Calculated properties

| Crystal | Symmetry | Case | Functional | D(E) averaged from about 0.4 eV below to about 0.4 eV above E_F [states/eV per atom] |
|---|---|---|---|---|
| Zn2Au2Pd | R-3m, No. 166 | neutral antisite Au on the Zn sublattice (AuZn), periodic cell with 35 atoms | r²SCAN+SOC | 0.234 |
| A15 Nb3Al | Pm-3n | As substituting for Nb, 1 in 24 | PBEsol | 1.032 |